GGA-PBEsol run on tin germanide SnGe2 (space group I41/amd, tetragonal), Al incorporated on the Sn sublattice, 1 in 10 finished: density of states N(E) averaged over approximately EF ± 0.4 eV = 0.160 states/eV per atom
GGA-PBEsol run on CuSbSe (space group P213, cubic), Mn incorporated on the Cu sublattice, 12.5% Mn finished: density of states N(E) averaged over approximately EF ± 0.4 eV = 0.445 states/eV per atom, spin polarisation of the electronic states near the Fermi level = -18.00 %, total spin magnetic moment of the cell = 1.642 Bohr magnetons, highest spin magnetic moment among all atomic sites = 2.135 Bohr magnetons
GGA-PBEsol run on Y2PtZn3 (space group Pmm2) finished: density of states N(E) averaged over approximately EF ± 0.4 eV = 0.635 states/eV per atom
HSE06 run on Mg2PtSn intermetallic (space group P4/mmm, tetragonal), Al incorporated on the Pt sublattice, 1 in 8 finished: density of states N(E) averaged over approximately EF ± 0.4 eV = 0.284 states/eV per atom